formula, symmetry, system, functional, result
Mg₄Ga₇AlSn₄N₁₆, I4̄, (100) face, r2SCAN, surface energy 1.89 J/m2
HfNi₂, I4/mmm, -, r2SCAN, formation energy -0.38 eV/atom
MnFeB, C2/m, -, r2SCAN, bulk modulus 181 GPa
Cr₂V₃O₁₂, Pbcn, -, r2SCAN, volume 14.3 Å³/atom